Calculated properties

[HSE06] monoclinic HfO2 (P21/c), Sn on Hf's site next to Sr on Hf's site: total magnetic moment in charge state -2 = 0 μ_B
[HSE06] alpha-quartz SiO2 (P3221), As on Si's site next to interstitial O (remark: the host may rearrange around As_Si–O_i(-3); As_Si–O_i(-3) may not be converged): total magnetic moment in charge state -3 = 0 μ_B
[HSE06] wurtzite gallium mononitride, pair made of phosphorus on the nitrogen site and calcium on the gallium site (P_N–Ca_Ga) (remark: Ca_Ga–P_N(+5) can rearrange into a lower defect; Ca_Ga–P_N(+5) may not be converged; Ca_Ga–P_N can rearrange into a lower defect): total magnetic moment in charge state +5 = 0 μ_B